DFT results

With r2SCAN+D3(BJ), we obtain for the neutral Te vacancy in trigonal ordered Hf0.5Ti0.5SeTe (P-3m1) (54 atoms/cell) a mean radial displacement of the defect's first coordination shell (positive outward) of 0.212 Å and a maximum atomic displacement in the host lattice of 0.213 Å.

With r2SCAN, we obtain for neutral Te on the Pb site (site 2 of 3) in rhombohedral MgPb3Se2Te2 (R3m) (32 atoms/cell) a mean radial displacement of the defect's first coordination shell (positive outward) of -0.006 Å and a maximum atomic displacement in the host lattice of 0.425 Å.

With r2SCAN, we obtain for a neutral Sn vacancy (site 3 of 3) in Sr2Pt3AgSn4 (P-4m2) (30-atom cell) a mean radial displacement of the defect's first coordination shell (positive outward) of -0.259 Å and a maximum atomic displacement in the host lattice of 0.933 Å.

Calculations on the neutral Pd vacancy in tetragonal SrZrPd2 intermetallic (P4/mmm) (32 atoms/cell) with r2SCAN yield a mean radial displacement of the defect's first coordination shell (positive outward) of -0.040 Å and a maximum atomic displacement in the host lattice of 0.166 Å.

With r2SCAN, we obtain for neutral vanadium on the Pd site (14-fold site) in hexagonal V3Pd4 intermetallic (P6/mmm) (28 atoms/cell) a mean radial displacement of the defect's first coordination shell (positive outward) of -0.023 Å and a maximum atomic displacement in the host lattice of 0.069 Å.

Calculations on the neutral La vacancy in tetragonal CaLaY2Ru intermetallic (P4/mmm) (30 atoms/cell) with r2SCAN yield a mean radial displacement of the defect's first coordination shell (positive outward) of -0.514 Å and a maximum atomic displacement in the host lattice of 1.083 Å.

With HSE06, we obtain for the neutral H vacancy in cubic Li4HF3 (Pm-3m) (32 atoms/cell) a mean radial displacement of the defect's first coordination shell (positive outward) of 0.033 Å and a maximum atomic displacement in the host lattice of 0.033 Å.

Calculations on neutral Sr on the Tl site (site 2 of 2) in rhombohedral ordered Ba0.5Sr0.5TlI3 (R3) (30 atoms/cell) with HSE06 yield a mean radial displacement of the defect's first coordination shell (positive outward) of -0.258 Å and a maximum atomic displacement in the host lattice of 0.631 Å.

With r2SCAN, we obtain for the neutral Pt vacancy (4-fold site) in tetragonal yttrium platinum copper germanide Y2Pt3CuGe4 (P-4m2) (30 atoms/cell) a mean radial displacement of the defect's first coordination shell (positive outward) of -0.108 Å and a maximum atomic displacement in the host lattice of 0.109 Å.

With r2SCAN, we obtain for neutral Zn on the Pt site in cubic PtZn7 intermetallic (Fm-3m) (32 atoms/cell) a mean radial displacement of the defect's first coordination shell (positive outward) of -0.004 Å and a maximum atomic displacement in the host lattice of 0.012 Å.

With HSE06, we obtain for the neutral O vacancy (next to 1 Co and 1 Ge) in tetragonal Sr2CoGe2O7 (P-421m) (48 atoms/cell) a mean radial displacement of the defect's first coordination shell (positive outward) of -0.229 Å and a maximum atomic displacement in the host lattice of 0.357 Å.

Calculations on neutral Al on the Ti site in monoclinic titanium aluminum chloride TiAl2Cl8 (C2/c) (44 atoms/cell) with r2SCAN+D3(BJ) yield a mean radial displacement of the defect's first coordination shell (positive outward) of 0.034 Å and a maximum atomic displacement in the host lattice of 0.158 Å.

With r2SCAN, we obtain for a neutral Ni vacancy (9-fold site) in Hf3Ni4Si2 (P31m) (27-atom cell) a mean radial displacement of the defect's first coordination shell (positive outward) of -0.057 Å and a maximum atomic displacement in the host lattice of 0.276 Å.

Calculations on neutral Zn on the Si site in tetragonal BaZn2GeSi (I4mm) (25 atoms/cell) with r2SCAN yield a mean radial displacement of the defect's first coordination shell (positive outward) of 0.017 Å and a maximum atomic displacement in the host lattice of 0.055 Å.

With PBEsol, we obtain for a neutral As vacancy (9-fold site) in HfCo6As4 (P-6m2) (33-atom cell) a mean radial displacement of the defect's first coordination shell (positive outward) of -0.136 Å and a maximum atomic displacement in the host lattice of 0.275 Å.

Calculations on the neutral Al vacancy (next to 4 Al, 4 Pt and 4 W) in tetragonal WPtAl intermetallic (I-4m2) (24 atoms/cell) with r2SCAN yield a mean radial displacement of the defect's first coordination shell (positive outward) of -0.035 Å and a maximum atomic displacement in the host lattice of 0.173 Å.

Calculations on the neutral Mg vacancy (site 2 of 2) in tetragonal Mg3Pt12Bi intermetallic (P4/mmm) (32 atoms/cell) with r2SCAN yield a mean radial displacement of the defect's first coordination shell (positive outward) of -0.054 Å and a maximum atomic displacement in the host lattice of 0.206 Å.

Calculations on neutral Zr on the Sb site in tetragonal zirconium palladium antimonide ZrPd9Sb2 (P4/mmm) (24 atoms/cell) with r2SCAN yield a mean radial displacement of the defect's first coordination shell (positive outward) of -0.021 Å and a maximum atomic displacement in the host lattice of 0.088 Å.

Calculations on a neutral In vacancy (site 2 of 2) in In3Al2N5 (Imm2) (30-atom cell) with r2SCAN yield a mean radial displacement of the defect's first coordination shell (positive outward) of 0.139 Å and a maximum atomic displacement in the host lattice of 0.294 Å.

With rVV10, we obtain for a neutral S vacancy (site 5 of 8) in Ta2WVS8 (P3m1) (36-atom cell) a mean radial displacement of the defect's first coordination shell (positive outward) of 0.346 Å and a maximum atomic displacement in the host lattice of 1.458 Å.

With r2SCAN, we obtain for a neutral Y-on-Ca antisite (site 1 of 2) in SrCa2YSe4 (P2/m) (32-atom cell) a mean radial displacement of the defect's first coordination shell (positive outward) of -0.037 Å and a maximum atomic displacement in the host lattice of 0.056 Å.

With r2SCAN, we obtain for a neutral S vacancy in Ag2ZnSnS2Te2 (Fmm2) (32-atom cell) a mean radial displacement of the defect's first coordination shell (positive outward) of -0.249 Å and a maximum atomic displacement in the host lattice of 0.917 Å.

With r2SCAN, we obtain for a neutral Hg vacancy (site 2 of 3) in CrHg5O6 (C2/c) (24-atom cell) (remark: doubtful: the result may have an error that comes from the set-up or the analysis) a mean radial displacement of the defect's first coordination shell (positive outward) of 0.332 Å.

With r2SCAN, we obtain for the neutral Nb vacancy (3-fold site) in rhombohedral zirconium niobium carbide Zr2Nb2C3 (R3m) (28 atoms/cell) a mean radial displacement of the defect's first coordination shell (positive outward) of 0.078 Å and a maximum atomic displacement in the host lattice of 0.087 Å.

With r2SCAN, we obtain for the neutral Ta vacancy (site 3 of 3) in trigonal tantalum titanium vanadium carbide Ta3TiV2C6 (P3m1) (48 atoms/cell) a mean radial displacement of the defect's first coordination shell (positive outward) of 0.025 Å and a maximum atomic displacement in the host lattice of 0.139 Å.

Calculations on a neutral Sn vacancy (next to 4 Si) in Sn2Ge2Si3 (P1) (28-atom cell) with PBEsol (remark: doubtful: a label or description may not fit the structure that was computed) yield a mean radial displacement of the defect's first coordination shell (positive outward) of -0.766 Å.

Calculations on neutral Bi on the Mo site in rhombohedral molybdenum bismuth fluoride MoBiF6 (R-3) (32 atoms/cell) with r2SCAN yield a mean radial displacement of the defect's first coordination shell (positive outward) of 0.140 Å and a maximum atomic displacement in the host lattice of 0.552 Å.

Calculations on a neutral Au-on-Pt antisite (next to 4 Cu and 8 Pt) in Pt4AuCu (P4/mmm) (24-atom cell) with r2SCAN yield a mean radial displacement of the defect's first coordination shell (positive outward) of 0.019 Å and a maximum atomic displacement in the host lattice of 0.051 Å.

Calculations on a neutral Ni vacancy (next to 8 Al) in IrNi3CuAl5 (P4mm) (40-atom cell) with r2SCAN yield a mean radial displacement of the defect's first coordination shell (positive outward) of -0.057 Å and a maximum atomic displacement in the host lattice of 0.062 Å.

Calculations on the neutral Cd vacancy in orthorhombic ordered Cd0.5Hg0.25Zn0.25S (Pmm2) (32 atoms/cell) with r2SCAN yield a mean radial displacement of the defect's first coordination shell (positive outward) of -0.146 Å and a maximum atomic displacement in the host lattice of 0.207 Å.

With r2SCAN, we obtain for neutral Ag on the Pt site in tetragonal Y2PtAg intermetallic (P4/mmm) (32 atoms/cell) a mean radial displacement of the defect's first coordination shell (positive outward) of 0.069 Å and a maximum atomic displacement in the host lattice of 0.089 Å.

With r2SCAN, we obtain for the neutral Ir vacancy (site 4 of 5) in tetragonal ordered Hf0.75Ti0.25Ir3 (P4/mmm) (32 atoms/cell) a mean radial displacement of the defect's first coordination shell (positive outward) of -0.021 Å and a maximum atomic displacement in the host lattice of 0.094 Å.